Calculated properties

formula	symmetry	functional	result
cubic Nb2MoMn	Fm-3m	r²SCAN	imaginary part of the interband dielectric function at 3 eV 25; imaginary part of the interband dielectric function at 5 eV 16
hexagonal Ti6ZnBi	P-6m2	r²SCAN	imaginary part of the interband dielectric function at 3 eV 14; imaginary part of the interband dielectric function at 5 eV 9.0
tetragonal Ca2Ni3PtP4	P-4m2	r²SCAN	imaginary part of the interband dielectric function at 3 eV 9.0; imaginary part of the interband dielectric function at 5 eV 7.9
tetragonal Ca2CoZnN	P4/mmm	r²SCAN	imaginary part of the interband dielectric function at 0.5 eV 43; imaginary part of the interband dielectric function at 0.75 eV 30; imaginary part of the interband dielectric function at 1 eV 25; imaginary part of the interband dielectric function at 1.25 eV 18; imaginary part of the interband dielectric function at 1.5 eV 13; imaginary part of the interband dielectric function at 2 eV 8.9
orthorhombic SrCd2	Imma	r²SCAN	imaginary part of the interband dielectric function at 0.5 eV 69; imaginary part of the interband dielectric function at 0.75 eV 44; imaginary part of the interband dielectric function at 1 eV 27; imaginary part of the interband dielectric function at 1.25 eV 22; imaginary part of the interband dielectric function at 1.5 eV 26; imaginary part of the interband dielectric function at 2 eV 14
tetragonal Zr5MnRu4	P4/mmm	r²SCAN	imaginary part of the interband dielectric function at 0.5 eV 58; imaginary part of the interband dielectric function at 0.75 eV 43; imaginary part of the interband dielectric function at 1 eV 41; imaginary part of the interband dielectric function at 1.25 eV 31; imaginary part of the interband dielectric function at 1.5 eV 26; imaginary part of the interband dielectric function at 2 eV 23
cubic Mo3Mn	Pm-3n	r²SCAN	imaginary part of the interband dielectric function at 3 eV 22; imaginary part of the interband dielectric function at 5 eV 17
tetragonal HfAs2	P4/nmm	r²SCAN	imaginary part of the interband dielectric function at 0.5 eV 30; imaginary part of the interband dielectric function at 0.75 eV 22; imaginary part of the interband dielectric function at 1 eV 15; imaginary part of the interband dielectric function at 1.25 eV 8.9; imaginary part of the interband dielectric function at 1.5 eV 14; imaginary part of the interband dielectric function at 2 eV 20
orthorhombic Mg2Ir2Sn	Immm	r²SCAN	imaginary part of the interband dielectric function at 3 eV 8.3; imaginary part of the interband dielectric function at 5 eV 12
orthorhombic Li8Pr7Ge10	Cmmm	r²SCAN	imaginary part of the interband dielectric function at 0.5 eV 41; imaginary part of the interband dielectric function at 0.75 eV 21; imaginary part of the interband dielectric function at 1 eV 17; imaginary part of the interband dielectric function at 1.25 eV 15; imaginary part of the interband dielectric function at 1.5 eV 15; imaginary part of the interband dielectric function at 2 eV 17
triclinic Ti4Ta2NbMo2	P-1	r²SCAN	imaginary part of the interband dielectric function at 3 eV 19; imaginary part of the interband dielectric function at 5 eV 13
cubic TiMnNiGa	F-43m	r²SCAN	imaginary part of the interband dielectric function at 0.5 eV 52; imaginary part of the interband dielectric function at 0.75 eV 50; imaginary part of the interband dielectric function at 1 eV 42; imaginary part of the interband dielectric function at 1.25 eV 27; imaginary part of the interband dielectric function at 1.5 eV 21; imaginary part of the interband dielectric function at 2 eV 23
BaPtCuAl	R3m	r²SCAN	imaginary part of the interband dielectric function at 3 eV 5.3; imaginary part of the interband dielectric function at 5 eV 3.9
Mg8Rh2Pd	C2/m	r²SCAN	imaginary part of the interband dielectric function at 0.5 eV 59; imaginary part of the interband dielectric function at 0.75 eV 57; imaginary part of the interband dielectric function at 1 eV 33; imaginary part of the interband dielectric function at 1.25 eV 22; imaginary part of the interband dielectric function at 1.5 eV 16; imaginary part of the interband dielectric function at 2 eV 13
CaAgGa4	Cmcm	r²SCAN	imaginary part of the interband dielectric function at 3 eV 12; imaginary part of the interband dielectric function at 5 eV 4.0
CaPd6Sn6	Immm	r²SCAN	imaginary part of the interband dielectric function at 3 eV 12; imaginary part of the interband dielectric function at 5 eV 8.0
monoclinic Sc4Mg5Ni2	P2/m	r²SCAN	imaginary part of the interband dielectric function at 3 eV 9.9; imaginary part of the interband dielectric function at 5 eV 5.4
orthorhombic Pd3PtB	Immm	r²SCAN	imaginary part of the interband dielectric function at 0.5 eV 70; imaginary part of the interband dielectric function at 0.75 eV 52; imaginary part of the interband dielectric function at 1 eV 39; imaginary part of the interband dielectric function at 1.25 eV 32; imaginary part of the interband dielectric function at 1.5 eV 23; imaginary part of the interband dielectric function at 2 eV 16
tetragonal ScZr2Ni9	P4/mmm	r²SCAN	imaginary part of the interband dielectric function at 3 eV 26; imaginary part of the interband dielectric function at 5 eV 7.6
Ag2Ga5Al4	C2/m	r²SCAN	imaginary part of the interband dielectric function at 3 eV 7.8; imaginary part of the interband dielectric function at 5 eV 1.9
CaMg2Sn3	Cmmm	r²SCAN	imaginary part of the interband dielectric function at 0.5 eV 86; imaginary part of the interband dielectric function at 0.75 eV 51; imaginary part of the interband dielectric function at 1 eV 25; imaginary part of the interband dielectric function at 1.25 eV 14; imaginary part of the interband dielectric function at 1.5 eV 11; imaginary part of the interband dielectric function at 2 eV 16
cubic NaZn13	Fm-3c	r²SCAN	imaginary part of the interband dielectric function at 3 eV 19; imaginary part of the interband dielectric function at 5 eV 3.1
tetragonal YRhPd2B	P4/mmm	r²SCAN	imaginary part of the interband dielectric function at 0.5 eV 29; imaginary part of the interband dielectric function at 0.75 eV 21; imaginary part of the interband dielectric function at 1 eV 12; imaginary part of the interband dielectric function at 1.25 eV 11; imaginary part of the interband dielectric function at 1.5 eV 14; imaginary part of the interband dielectric function at 2 eV 22
Pd3BiSe	Imma	r²SCAN	imaginary part of the interband dielectric function at 3 eV 11; imaginary part of the interband dielectric function at 5 eV 6.2
ZrNb7	R-3m	r²SCAN	imaginary part of the interband dielectric function at 0.5 eV 69; imaginary part of the interband dielectric function at 0.75 eV 21; imaginary part of the interband dielectric function at 1 eV 17; imaginary part of the interband dielectric function at 1.25 eV 17; imaginary part of the interband dielectric function at 1.5 eV 16; imaginary part of the interband dielectric function at 2 eV 14
hexagonal CaLaAu2Sb2	P6_3/mmc	r2SCAN+rVV10	imaginary part of the interband dielectric function at 0.5 eV 9.1; imaginary part of the interband dielectric function at 0.75 eV 4.3; imaginary part of the interband dielectric function at 1 eV 5.6; imaginary part of the interband dielectric function at 1.25 eV 15; imaginary part of the interband dielectric function at 1.5 eV 23; imaginary part of the interband dielectric function at 2 eV 11
tetragonal AgTe3	I4/mmm	r2SCAN+rVV10	imaginary part of the interband dielectric function at 0.5 eV 67; imaginary part of the interband dielectric function at 0.75 eV 20; imaginary part of the interband dielectric function at 1 eV 22; imaginary part of the interband dielectric function at 1.25 eV 23; imaginary part of the interband dielectric function at 1.5 eV 25; imaginary part of the interband dielectric function at 2 eV 24
tetragonal Sc2ZrTiO	P4/mmm	r²SCAN	imaginary part of the interband dielectric function at 0.5 eV 75; imaginary part of the interband dielectric function at 0.75 eV 53; imaginary part of the interband dielectric function at 1 eV 31; imaginary part of the interband dielectric function at 1.25 eV 25; imaginary part of the interband dielectric function at 1.5 eV 25; imaginary part of the interband dielectric function at 2 eV 17
tetragonal Ta3W	P4/mmm	r²SCAN	imaginary part of the interband dielectric function at 3 eV 17; imaginary part of the interband dielectric function at 5 eV 16
tetragonal TiNiAl2	P4/mmm	r²SCAN	imaginary part of the interband dielectric function at 0.5 eV 47; imaginary part of the interband dielectric function at 0.75 eV 45; imaginary part of the interband dielectric function at 1 eV 37; imaginary part of the interband dielectric function at 1.25 eV 25; imaginary part of the interband dielectric function at 1.5 eV 20; imaginary part of the interband dielectric function at 2 eV 18
SrAu4Ga4	P42/nmc	r²SCAN	imaginary part of the interband dielectric function at 3 eV 10; imaginary part of the interband dielectric function at 5 eV 4.3
orthorhombic In6GaSn5	Immm	r²SCAN	imaginary part of the interband dielectric function at 3 eV 7.6; imaginary part of the interband dielectric function at 5 eV 1.7